[rev-vdW-DF2] AlHI(a) → AlH(a) + I(a) on the Al-terminated (10-11) face of Ni2Al3 (remark: this method puts whole depositions too far uphill): reaction energy relative to isolated adsorbed species, without coadsorbate interactions = -0.48 eV
[HISS] O vacancy with 2 neighboring O replaced by 2 N, near the a-HfO2/a-In3GaZn2O8 interface, at a depth of 0.5 Å in amorphous In3GaZn2O8 from interface 1 (remark: one site in one model; a lower structure may be missing; involves a charge at which two N have bonded as N2 or its anion; the defect moves or rebonds away from this site; not checked against measurements): passivation energy relative to N2 and O2 molecular reservoirs (negative = exothermic), E_F at midgap of amorphous In3GaZn2O8 = 3.03 eV
[DD-r2SCAN] diamond cubic Si (Fd-3m), C–N defect pair (C_{Si}–N_{i}), total magnetization (μB): 1 for q = 0, 0 for q = -1 (remark: such values missed their lab check): vertical optical transition energy for electron ionization at q = -1 = 0.34 eV, vertical luminescence energy for valence-band hole capture, initial defect charge -1 = 0.81 eV, vertical excitation energy from the VBM to the defect level, initial charge state 0 = 1.13 eV
[r2SCAN] interstitial Ga near the a-SiO2/a-InGaZnO4 interface in structure model 2, 0.5 Å into the amorphous InGaZnO4 from interface 2, bonded to 5 O at charge +3, bonded to 1 In + 3 O at charge +1 (remark: one site in one model; one charge is only metastable; the glass itself may hold the carrier; includes a wider rearrangement of the stack; the defect moves or rebonds away from this site; not converged with the cell's size; its depth differs with its charge; the same calculation in HSE06 missed its lab check): (+3/+1) charge transition level above the VBM of amorphous InGaZnO4 = 2.02 eV